1. In3Bi3Se7S in No. 160, (11-20)-plane biaxial strain: +1.5%: GGA-PBEsol volume 30 Å³ per atom
2. LaHgPb in No. 186: AM05 volume 28 Å³ per atom